crystal, space group, system, method, remark, result
Pd atom dissolved interstitially in amorphous HfO2, -, "ensemble mean over amorphous models, lowest-energy site in each", PBEsol on r2SCAN geometries, not checked against measurements; a learned potential made the glass, transition level above valence band (+2/0) 1.51 eV
silicon-I, -, "Bi–vacancy pair (VSi–BiSi), lowest-energy structure taken separately for each charge", DD-r2SCAN, the spin is unsure, transition level above valence band (+1/0) 0.14 eV; pressure coefficient of the transition level's height above the valence band (+1/0) -1 meV/GPa; pressure coefficient of the transition level's depth below the conduction band (+1/0) -16 meV/GPa
4H-silicon carbide, -, "complex formed by a Si vacancy and vanadium at the Si position, lowest-energy structure taken separately for each charge", HSE06, the spin is unsure; not checked against measurements, transition level above valence band (-2/-3) 2.67 eV; pressure coefficient of the transition level's height above the valence band (-2/-3) 16 meV/GPa; pressure coefficient of the transition level's depth below the conduction band (-2/-3) -14 meV/GPa
rutile germanium dioxide, No. 136, interstitial Pt atom (Pt_{i}), r2SCAN with HSE06 band edges, "a lower state may be missing; spin-orbit coupling matters here, and is left out; less sure for a partly filled d or f shell; an unsure finite-size correction; a charge may not be stable; the host's gap may be too narrow", transition level above valence band (+4/+3) 1.56 eV; transition level below conduction band (+4/+3) 2.20 eV; transition level above valence band (+3/+2) 1.71 eV; transition level below conduction band (+3/+2) 2.05 eV